1. Ag segregated at the Σ5 (210)[001] symmetric tilt grain boundary in fcc Ir, substitutional at an Ir site 2.8 Å from the GB plane, one solute per 0.83 nm²: r²SCAN (remark: this method missed its lab check) impurity segregation energy with respect to the substitutional position in bulk Ir (negative = attractive) -0.11 eV